Computed values

SrAu2O2 in I41/amd
functional: HSE06
calculated direct gap Eg^dir: 2.23 eV